Simulation summary

MnLaTl₂Br₈ in No. 2
functional: r2SCAN+U+rVV10
magnetization: 0.12 T